Simulation summary

thermal ALD of CuAl on Al/Cu-terminated η2-CuAl(001) (axes b < c < a) from [CuI]3, then AlH3(N(CH3)3), doses: 10 Pa for 2 s then 100 Pa for 10 s, with 5 s purges / a mean-field microkinetic model on RPBE//rev-vdW-DF2 (worse than guessing on published processes) (remark: this model missed its lab check; growth may be false or begin too cold, as the functionals may put it too far downhill; growth from the precursor alone may be false; unlimited, CVD-like growth from an endless supply of gas, off the film's composition; the amount may depend on the film's assumed reach; the co-reactant alone keeps depositing its own metal) / net Al growth per cycle (100 °C): 1100 atoms/nm² / net Cu growth per cycle (100 °C): 37 atoms/nm² / net Al growth per cycle (200 °C): 120000 atoms/nm² / net Cu growth per cycle (200 °C): 67 atoms/nm² / net Al growth per cycle (300 °C): 1.7e+06 atoms/nm² / net Cu growth per cycle (300 °C): 69 atoms/nm²
thermal ALD of ZrAl3 on Al-terminated D023-ZrAl3(110) from ZrCpCl3, then Al(CH3)2Cl, then H2, doses: 10 Pa for 2 s then 100 Pa for 10 s then 100 Pa for 10 s, with 5 s purges / a mean-field microkinetic model on RPBE//rev-vdW-DF2 (worse than guessing on published processes) (remark: this model missed its lab check; the model has no sink for the precursor's carbon, so any that stays limits growth; no growth of ZrAl3, with solid ZrC favoured; that may be false, as this functional puts deposition too far uphill) / net Al growth per cycle (300 °C): -0.13 atoms/nm² / net Zr growth per cycle (300 °C): -0.042 atoms/nm² / net Al growth per cycle (400 °C): 0.45 atoms/nm² / net Zr growth per cycle (400 °C): 0.15 atoms/nm²
Ni2Al3 grown by thermal ALD on Al-terminated Ni2Al3(10-11) with sequential pulses of Ni(PF3)4 and then Al(CH3CH(CH2)CH3)3, doses: 10 Pa for 2 s then 100 Pa for 10 s, with 5 s purges / a mean-field microkinetic model on optB88-vdW//rev-vdW-DF2 (worse than guessing on published processes) (remark: this model missed its lab check; the cycles deposit an excess of the co-reactant's metal, with solid Al4C3 favoured; the co-reactant alone keeps depositing its own metal; not yet steady) / net Al growth per cycle (200 °C): 9300 atoms/nm² / net Ni growth per cycle (200 °C): 0.00 atoms/nm² / net Al growth per cycle (300 °C): 27000 atoms/nm² / net Ni growth per cycle (300 °C): 0.00 atoms/nm²
thermal ALD of CuAl2 on Al-terminated θ-CuAl2(001) from [Cu(iPr-amd)]2, then Al(CH3CH(CH2)CH3)3, doses: 10 Pa for 2 s then 100 Pa for 10 s, with 5 s purges, iPr-amd: N,N'-diisopropylacetamidinate / a mean-field microkinetic model on r2SCAN+rVV10//rev-vdW-DF2 (worse than guessing on published processes) (remark: this model missed its lab check; the precursor already loosens a ligand as it lands; the model has no sink for the precursor's carbon, so any that stays limits growth; saturation is unsure, as dense layers rebuild the surface; the cycles deposit an excess of the co-reactant's metal, off the film's composition, with solid AlN favoured; the co-reactant alone keeps depositing its own metal; not yet steady) / net Al growth per cycle (300 °C): 6800 atoms/nm² / net Cu growth per cycle (300 °C): 0.85 atoms/nm²
thermal (non-plasma) ALD process for NiAl on Al-terminated NiAl(100) with sequential Ni(N,N'-diisopropylacetamidinate)2, AlCl3 and H2 exposures, doses: 10 Pa for 2 s then 100 Pa for 10 s then 100 Pa for 10 s, with 5 s purges, iPr-amd: N,N'-diisopropylacetamidinate / a mean-field microkinetic model on RPBE//rev-vdW-DF2 (worse than guessing on published processes) (remark: this model missed its lab check; the model has no sink for the precursor's carbon, so any that stays limits growth; no growth of NiAl; that may be false, as this functional puts deposition too far uphill; not yet steady) / net Al growth per cycle (300 °C): 0.00 atoms/nm² / net Ni growth per cycle (300 °C): 0.00 atoms/nm²
thermal atomic layer deposition of RuAl from Ru3(CO)12 followed by Al(CH3)3 on the mixed Al/Ru-terminated RuAl(110) surface, doses: 10 Pa for 2 s then 100 Pa for 10 s, with 5 s purges / a mean-field microkinetic model on RPBE//rev-vdW-DF2 (worse than guessing on published processes) (remark: this model missed its lab check; growth from the precursor alone may be false; the model has no sink for the precursor's carbon, so any that stays limits growth; saturation is unsure, as dense layers rebuild the surface; no growth of RuAl, with solid C favoured; that may be false, as this functional puts deposition too far uphill) / net Al growth per cycle (100 °C): 0.00 atoms/nm² / net Ru growth per cycle (100 °C): 0.00 atoms/nm² / net Al growth per cycle (200 °C): 0.00 atoms/nm² / net Ru growth per cycle (200 °C): 0.00 atoms/nm² / net Al growth per cycle (300 °C): 0.00 atoms/nm² / net Ru growth per cycle (300 °C): 0.00 atoms/nm²